Computed values

According to DFT (r2SCAN), In<sub>2</sub>CoSr<sub>2</sub>O<sub>6</sub> (space group C2/m, monoclinic) has a net spin moment of 0.3 μB per atom. At the hybrid DFT (HSE06) level, TiRbSe<sub>2</sub> (space group C2/c, monoclinic) shows a net spin moment of 0.2 μB per atom.